{"compound": "clean Ti(0001)", "system": "ordered monolayer of the amine C6H7N (R-NH2 → RNH2*, R = phenyl), Γ = 3.85 molecules nm⁻², 2/cell", "method": "rev-vdW-DF2", "remark": "not checked against measurements; r2SCAN+rVV10's magnetism here may be an artefact", "work function of the bare surface [eV]": 4.58}